| formula | symmetry | functional | remark | mixing enthalpy with respect to P4/mmm AuAg2Zn and P4/mmm CdAg2Zn [meV per atom] |
|---|---|---|---|---|
| monoclinic CdAu2Ag6Zn3 | No. 12 | r²SCAN+SOC | doubtful: it includes the strain energy of another functional's geometry | 3.167 |